| compound | space group | case | functional | remark | result |
|---|---|---|---|---|---|
| Ta<sub>4</sub>FeGe | P4/nbm, No. 125 | - | Meep, on r²SCAN | - | extinction ratio of the wire-grid polariser at a wavelength of 248 nm 36.4 dB; TM transmittance of the wire-grid polarizer at 248 nm 44 % |
| NdSbTe | P4/nmm | - | Meep, on r²SCAN+rVV10 | - | extinction ratio of the wire-grid polariser at a wavelength of 248 nm 33.5 dB; TM transmittance of the wire-grid polarizer at 248 nm 47 % |
| TiWB2 | Amm2 | - | Meep, on r²SCAN | - | extinction ratio of the wire-grid polariser at a wavelength of 248 nm 36.6 dB; TM transmittance of the wire-grid polarizer at 248 nm 44 % |
| InAs<sub>4</sub>Te<sub>7</sub> | P-3m1, No. 164 | - | Meep, on r²SCAN+rVV10 | - | extinction ratio of the wire-grid polariser at a wavelength of 248 nm 10.5 dB; TM transmittance of the wire-grid polarizer at 248 nm 39 % |
| tetragonal spinel CdMn<sub>2</sub>O<sub>4</sub> | - | gap: G0W0, wavelength: 248, period: 100, width: 30, height: 150 | Meep, on r²SCAN with the gap of VASP's G0W0 from r²SCAN | - | extinction ratio of the wire-grid polariser at a wavelength of 248 nm 16.9 dB; TM transmittance of the wire-grid polarizer at 248 nm 56 % |
| NaSr<sub>3</sub>IrO<sub>6</sub> | R-3c, No. 167 | - | Meep, on r²SCAN | - | extinction ratio of the wire-grid polariser at a wavelength of 248 nm 3.2 dB; TM transmittance of the wire-grid polarizer at 248 nm 89 % |
| ZrCu<sub>4</sub>Ag | F-43m, No. 216 | gap: HSE06, wavelength: 248, period: 100, width: 30, height: 150 | Meep, on PBEsol | - | extinction ratio of the wire-grid polariser at a wavelength of 248 nm 29.0 dB; TM transmittance of the wire-grid polarizer at 248 nm 46 % |
| Hg<sub>4</sub>TeSe<sub>3</sub> | Pmn2<sub>1</sub>, No. 31 | - | Meep, on r²SCAN+rVV10 | - | extinction ratio of the wire-grid polariser at a wavelength of 248 nm 15.6 dB; TM transmittance of the wire-grid polarizer at 248 nm 47 % |
| HfCoAl<sub>2</sub> | Cmcm, No. 63 | - | Meep, on r²SCAN | - | extinction ratio of the wire-grid polariser at a wavelength of 248 nm 32.6 dB; TM transmittance of the wire-grid polarizer at 248 nm 45 % |
| Mn2Pd4AlSn | R-3m | - | Meep, on r²SCAN | - | extinction ratio of the wire-grid polariser at a wavelength of 248 nm 28.0 dB; TM transmittance of the wire-grid polarizer at 248 nm 45 % |
| TiNb<sub>2</sub>C<sub>3</sub> | C2/m, No. 12 | - | Meep, on r²SCAN+rVV10 | - | extinction ratio of the wire-grid polariser at a wavelength of 248 nm 34.8 dB; TM transmittance of the wire-grid polarizer at 248 nm 44 % |
| CuInTe2 | I-42d | - | Meep, on r²SCAN+rVV10 with the gap of HSE06 | - | extinction ratio of the wire-grid polariser at a wavelength of 248 nm 41.4 dB; TM transmittance of the wire-grid polarizer at 248 nm 40 % |
| gray As | - | gap: HSE06, wavelength: 248, period: 100, width: 30, height: 150 | Meep, on r²SCAN | - | extinction ratio of the wire-grid polariser at a wavelength of 248 nm 21.6 dB; TM transmittance of the wire-grid polarizer at 248 nm 53 % |
| Sn<sub>3</sub>SbTe<sub>2</sub> | Immm, No. 71 | - | Meep, on r²SCAN+rVV10 | - | extinction ratio of the wire-grid polariser at a wavelength of 248 nm 8.6 dB; TM transmittance of the wire-grid polarizer at 248 nm 34 % |
| Ti2GeN | P63/mmc | - | Meep, on r²SCAN | - | extinction ratio of the wire-grid polariser at a wavelength of 248 nm 33.2 dB; TM transmittance of the wire-grid polarizer at 248 nm 45 % |
| Li<sub>2</sub>Ca<sub>6</sub>Zn | Fmmm, No. 69 | - | Meep, on r²SCAN | - | extinction ratio of the wire-grid polariser at a wavelength of 248 nm 8.4 dB; TM transmittance of the wire-grid polarizer at 248 nm 33 % |
| triclinic CuWO<sub>4</sub> | - | gap: own, wavelength: 248, period: 100, width: 30, height: 150 | Meep, on r²SCAN | - | extinction ratio of the wire-grid polariser at a wavelength of 248 nm 25.6 dB; TM transmittance of the wire-grid polarizer at 248 nm 47 % |
| Sc<sub>7</sub>P<sub>3</sub> | P6<sub>3</sub>mc, No. 186 | - | Meep, on r²SCAN | - | extinction ratio of the wire-grid polariser at a wavelength of 248 nm 29.6 dB; TM transmittance of the wire-grid polarizer at 248 nm 45 % |
| Cd<sub>4</sub>Se<sub>3</sub>S | Pmn2<sub>1</sub>, No. 31 | gap: HSE06, wavelength: 248, period: 100, width: 30, height: 300 | Meep, on r²SCAN+rVV10 with the gap of HSE06 | a lower bound | extinction ratio of the wire-grid polariser at a wavelength of 248 nm 62.0 dB |
| AgCuHgSiS<sub>4</sub> | Pc, No. 7 | - | Meep, on r²SCAN+rVV10 with the gap of HSE06 | - | extinction ratio of the wire-grid polariser at a wavelength of 248 nm 35.6 dB; TM transmittance of the wire-grid polarizer at 248 nm 39 % |
| tetragonal PbTiO3 | P4mm | gap: HSE06, wavelength: 248, period: 100, width: 30, height: 150 | Meep, on PBEsol with the gap of HSE06 | - | extinction ratio of the wire-grid polariser at a wavelength of 248 nm 24.5 dB; TM transmittance of the wire-grid polarizer at 248 nm 26 % |
| NaFeW<sub>2</sub>O<sub>8</sub> | P2/c, No. 13 | - | Meep, on r²SCAN+U with the gap of HSE06 | - | extinction ratio of the wire-grid polariser at a wavelength of 248 nm 14.6 dB; TM transmittance of the wire-grid polarizer at 248 nm 61 % |
| Cu<sub>2</sub>NiSnO<sub>4</sub> | P2/m, No. 10 | - | Meep, on r²SCAN with the gap of HSE06 | - | extinction ratio of the wire-grid polariser at a wavelength of 248 nm 40.6 dB; TM transmittance of the wire-grid polarizer at 248 nm 43 % |
| Ag<sub>2</sub>HgSe<sub>2</sub> | P2<sub>1</sub>/c, No. 14 | - | Meep, on r²SCAN+rVV10 with the gap of HSE06 | - | extinction ratio of the wire-grid polariser at a wavelength of 248 nm 33.9 dB; TM transmittance of the wire-grid polarizer at 248 nm 44 % |